{"compound": "Zn2In2Se5", "space_group": "C2", "method": "r2SCAN+rVV10", "calculated VBM–CBM gap [eV]": 1.39}